Simulation summary

At the HSE12s level, the (101) surface of Nb5Mo4Cu (space group P4/mmm) (9.4 Å film) (remark: doubtful: it includes the strain energy of another functional's geometry) shows a specific surface energy of 3.1 J/m2.
According to TM, a neutral Hf vacancy in HfRuRhIn (space group F-43m) (32-atom cell) has a N(E) within ~0.4 eV of EF of 0.420 states/eV per atom.
Experiment gives undoped WO3 (monoclinic, P21/c) a band gap of 2.8 eV. At the DFT-LDA level, Bi substituting for W in WO3 (space group P-421m) (25% Bi) shows a calculated largest gap near EF of 0.744 eV and a calculated HOMO-LUMO gap of 0.000 eV.
According to GGA-PBEsol, the (100) surface of ZrRh2 (space group Pnma) (11.1 Å film) has a N(E) within ~0.2 eV of EF of 0.846 states/eV per atom.
At the r²SCAN level, the (110) surface of Lu4Hf3O12 (space group P-1) (7.8 Å film) shows a specific surface energy of 1.4 J/m2.
According to GGA-PBEsol, a neutral Se vacancy defect (Vac_Se) (site 1 of 2) in SSe2Te3Zn6 (space group #6) (24-atom cell, from the pure elements) has a formation enthalpy of 3.4 eV.
In experiments on PbS (Fm-3m), the refractive index is 3.91 (average index, visible light). According to GGA-PBEsol, galena (PbS) (space group #225) has an optical absorption threshold at 10 per micron of 0.694 eV, a R(589 nm) of 51.33 %, a RI at 589 nm of 5.379, a k (589 nm) of 1.874, a RI at 193 nm of 1.127 and a k (193 nm) of 1.668.
According to HSE, substitutional C on the Se site (C_Se) in stannite-type Cu2Se4SnZn (1 in 16) (remark: doubtful: it includes the strain energy of another functional's geometry) has a substitutional energy of 5.3 eV.
According to r2SCAN+rVV10, the (100) surface of Nb8Mn (space group I4/mmm) (4.8 Å film) has an E_vac − EF of 3.8 eV.
At the HSE level, SrPd2In (space group P63/mmc) shows a N(E) within ~0.2 eV of EF of 0.413 states/eV per atom.
According to optB88-vdW, the (110) surface of Ta4WRu (space group P4/mmm) (9.0 Å film) has a N(E) within ~0.2 eV of EF of 0.848 states/eV per atom.
At the GGA-PBEsol level, a neutral Ce-on-Rh antisite defect (Ce_Rh) (next to 3 Ce and 6 Pb) in CePbRh (space group #189) (27-atom cell) shows a N(E) within ~0.4 eV of EF of 3.042 states/eV per atom, a spin polarization P close to the Fermi level of 9.79 %, a cell spin magnetic moment of 1.801 μ_B and a highest spin magnetic moment among all atomic sites of 0.642 μ_B.